First-principles data

- trigonal Ac3CuGa2O9 (P-3m1, No. 164): r2SCAN meta-GGA electron DOS effective mass 0.87 m₀, electron effective density of states (Nc) at 300 K 2e+19 per cm³, energy difference from the first conduction band to the next with the same spin 0.36 eV, hole effective mass 1.6 m₀, valence-band density-of-states effective mass 3.5 m₀, effective valence band density of states (300 K) 1.6e+20 per cm³
- monoclinic Ag2SiF6 (C2/m, No. 12): r2SCAN meta-GGA electron DOS effective mass 0.56 m₀, electron effective density of states (Nc) at 300 K 1.1e+19 per cm³, CB1–CB2 separation 3.62 eV, hole effective mass 12 m₀, valence-band density-of-states effective mass 11 m₀, effective valence band density of states (300 K) 9.2e+20 per cm³
- Rb2WO2F4 (C2/m): r2SCAN meta-GGA electron DOS effective mass 24 m₀, electron effective density of states (Nc) at 300 K 3e+21 per cm³, CB1–CB2 separation 1.50 eV, hole effective mass 31 m₀, valence-band density-of-states effective mass 23 m₀, effective valence band density of states (300 K) 2.8e+21 per cm³
- cubic Li13P4N10Br3 (Fm-3m, No. 225): r2SCAN meta-GGA electron DOS effective mass 0.73 m₀, electron effective density of states (Nc) at 300 K 1.6e+19 per cm³, CB1–CB2 separation 1.12 eV, hole effective mass 3.5 m₀, valence-band density-of-states effective mass 5.1 m₀, effective valence band density of states (300 K) 2.9e+20 per cm³
- orthorhombic ZnTe (Pmmn, No. 59): r²SCAN+rVV10 electron DOS effective mass 0.63 m₀, electron effective density of states (Nc) at 300 K 1.3e+19 per cm³, CB1–CB2 separation 0.00 eV, hole effective mass 0.39 m₀, valence-band density-of-states effective mass 0.63 m₀, effective valence band density of states (300 K) 1.3e+19 per cm³ [measured: ZnTe (zincblende, F-43m): hole mass 0.65 m_e (300 K)]
- monoclinic Sr3CaTa2O9 (P21/c, No. 14): r2SCAN meta-GGA electron DOS effective mass 1.4 m₀, electron effective density of states (Nc) at 300 K 4e+19 per cm³, CB1–CB2 separation 0.00 eV, hole effective mass 14 m₀, valence-band density-of-states effective mass 14 m₀, effective valence band density of states (300 K) 1.3e+21 per cm³
- monoclinic CuMg(SeO3)2 (C2/m, No. 12): r2SCAN meta-GGA electron DOS effective mass 13 m₀, electron effective density of states (Nc) at 300 K 1.1e+21 per cm³, energy difference from the first conduction band to the next with the same spin 2.37 eV, hole effective mass 19 m₀, valence-band density-of-states effective mass 15 m₀, effective valence band density of states (300 K) 1.5e+21 per cm³
- Ba4P2O (Cmce): r²SCAN+rVV10 electron DOS effective mass 0.57 m₀, electron effective density of states (Nc) at 300 K 1.1e+19 per cm³, CB1–CB2 separation 0.35 eV, hole effective mass 1.0 m₀, valence-band density-of-states effective mass 2.0 m₀, effective valence band density of states (300 K) 7.3e+19 per cm³
- monoclinic HgSO4·3H2O (Cc, No. 9): r²SCAN+rVV10 electron DOS effective mass 0.65 m₀, electron effective density of states (Nc) at 300 K 1.3e+19 per cm³, CB1–CB2 separation 0.85 eV, hole effective mass 3.6 m₀, valence-band density-of-states effective mass 3.0 m₀, effective valence band density of states (300 K) 1.3e+20 per cm³
- monoclinic KCoTiSe3 (P21/m, No. 11): r2SCAN meta-GGA electron DOS effective mass 1.8 m₀, electron effective density of states (Nc) at 300 K 6.1e+19 per cm³, energy difference from the first conduction band to the next with the same spin 0.06 eV, hole effective mass 2.2 m₀, valence-band density-of-states effective mass 4.9 m₀, effective valence band density of states (300 K) 2.7e+20 per cm³
- monoclinic KCa2AcTe4 (P2/m, No. 10): r²SCAN+rVV10 electron DOS effective mass 0.67 m₀, electron effective density of states (Nc) at 300 K 1.4e+19 per cm³, CB1–CB2 separation 1.68 eV, hole effective mass 0.72 m₀, valence-band density-of-states effective mass 0.75 m₀, effective valence band density of states (300 K) 1.6e+19 per cm³
- rhombohedral Tl6UO6 (R-3, No. 148): r2SCAN meta-GGA electron DOS effective mass 9.3 m₀, electron effective density of states (Nc) at 300 K 7.1e+20 per cm³, CB1–CB2 separation 0.44 eV, hole effective mass 2.0 m₀, valence-band density-of-states effective mass 8.2 m₀, effective valence band density of states (300 K) 5.8e+20 per cm³
- tetragonal La2Ni2O5 (P42/m, No. 84): r²SCAN+U electron DOS effective mass 3.8 m₀, electron effective density of states (Nc) at 300 K 1.8e+20 per cm³, CB1–CB2 separation 0.06 eV, hole effective mass 22 m₀, valence-band density-of-states effective mass 33 m₀, effective valence band density of states (300 K) 4.7e+21 per cm³
- rhombohedral MgIn2HfO6 (R3, No. 146): r2SCAN meta-GGA electron DOS effective mass 0.34 m₀, electron effective density of states (Nc) at 300 K 5e+18 per cm³, CB1–CB2 separation 2.53 eV, hole effective mass 4.8 m₀, valence-band density-of-states effective mass 7.2 m₀, effective valence band density of states (300 K) 4.8e+20 per cm³
- monoclinic CaPdO3 (P21/m, No. 11): r2SCAN meta-GGA electron DOS effective mass 5.3 m₀, electron effective density of states (Nc) at 300 K 3.1e+20 per cm³, CB1–CB2 separation 0.01 eV, hole effective mass 1.7 m₀, valence-band density-of-states effective mass 2.4 m₀, effective valence band density of states (300 K) 9.1e+19 per cm³
- rhombohedral YI2 (R3m, No. 160): r²SCAN+rVV10 electron DOS effective mass 7.9 m₀, electron effective density of states (Nc) at 300 K 5.6e+20 per cm³, energy difference from the first conduction band to the next with the same spin 0.04 eV, hole effective mass 2.9 m₀, valence-band density-of-states effective mass 3.5 m₀, effective valence band density of states (300 K) 1.7e+20 per cm³
- orthorhombic NaMn2VF8 (Cmmm, No. 65): r²SCAN+U electron DOS effective mass 28 m₀, electron effective density of states (Nc) at 300 K 3.7e+21 per cm³, energy difference from the first conduction band to the next with the same spin 1.24 eV, valence-band density-of-states effective mass 34 m₀, effective valence band density of states (300 K) 5e+21 per cm³, ΔE to next VB (same spin) 0.00 eV
- orthorhombic YTaO4 (Cmc21, No. 36): r2SCAN meta-GGA electron DOS effective mass 3.5 m₀, electron effective density of states (Nc) at 300 K 1.6e+20 per cm³, CB1–CB2 separation 0.36 eV, hole effective mass 3.1 m₀, valence-band density-of-states effective mass 8.0 m₀, effective valence band density of states (300 K) 5.7e+20 per cm³
- BaAg2SnSe2S2 (C2): r²SCAN+rVV10 electron DOS effective mass 0.30 m₀, electron effective density of states (Nc) at 300 K 4.1e+18 per cm³, CB1–CB2 separation 1.44 eV, hole effective mass 0.42 m₀, valence-band density-of-states effective mass 0.44 m₀, effective valence band density of states (300 K) 7.3e+18 per cm³
- monoclinic Ba2PrRuO6 (C2/m, No. 12): r2SCAN meta-GGA electron DOS effective mass 1.6 m₀, electron effective density of states (Nc) at 300 K 5e+19 per cm³, energy difference from the first conduction band to the next with the same spin 0.43 eV, hole effective mass 3.8 m₀, valence-band density-of-states effective mass 4.8 m₀, effective valence band density of states (300 K) 2.7e+20 per cm³
- monoclinic Rb2CaPbCl6 (P21/c, No. 14): r²SCAN+rVV10 electron DOS effective mass 1.5 m₀, electron effective density of states (Nc) at 300 K 4.6e+19 per cm³, CB1–CB2 separation 0.00 eV, hole effective mass 3.0 m₀, valence-band density-of-states effective mass 3.9 m₀, effective valence band density of states (300 K) 1.9e+20 per cm³
- monoclinic PaSeCl2 (P21/m, No. 11): r²SCAN+rVV10 electron DOS effective mass 13 m₀, electron effective density of states (Nc) at 300 K 1.2e+21 per cm³, energy difference from the first conduction band to the next with the same spin 0.02 eV, valence-band density-of-states effective mass 29 m₀, effective valence band density of states (300 K) 3.9e+21 per cm³, ΔE to next VB (same spin) 0.03 eV
- C8H16Cu4I4S4 (P4/n): r²SCAN+rVV10 electron DOS effective mass 0.74 m₀, electron effective density of states (Nc) at 300 K 1.6e+19 per cm³, CB1–CB2 separation 0.81 eV, hole effective mass 2.8 m₀, valence-band density-of-states effective mass 4.2 m₀, effective valence band density of states (300 K) 2.2e+20 per cm³
- triclinic TiO (P1, No. 1): r²SCAN+U electron DOS effective mass 1.1 m₀, electron effective density of states (Nc) at 300 K 3e+19 per cm³, energy difference from the first conduction band to the next with the same spin 0.57 eV, separation between Ec↑ and Ec↓ 0.23 eV, hole effective mass 3.7 m₀, valence-band density-of-states effective mass 2.9 m₀